DFT results

| crystal | symmetry | case | theory | magnetization M [μ_B/atom] |
|---|---|---|---|---|
| VCoAs | - | (110) film, about 8 Å thick (on the ordered crystal's own axes), with Ru for the outermost Co | DFT-r2SCAN | 0.17 |
| Pt3Ni2Al | Cmmm | (010) surface, 11.6 Å film | DFT-PBEsol | 0.23 |
| Al2NdLaO2Se4 | Cm, #8 | - | DFT-HSE06 | 0.30 |
| AlMn | P4/mmm, #123 | (101)-oriented surface, 6.4 Å film | PBEsol+SOC | 1.29 |